Within r²SCAN+rVV10, monoclinic Au3AlCl6 (gold aluminum chloride) in C2/m is found to have a volume of 22.2 Å^3/atom.
Within r²SCAN, tetragonal AsGe2IrSr in I4mm is found to have a volume of 20.4 Å^3/atom.